DFT results

L12 Pt3Fe by DFT (PBEsol) (remark: not the ground state) -> compression modulus 260 GPa
Li8TaO6 in R-3 by DFT-LDA (remark: doubtful) -> N(E) within ~0.4 eV of EF 0.289 states/eV per atom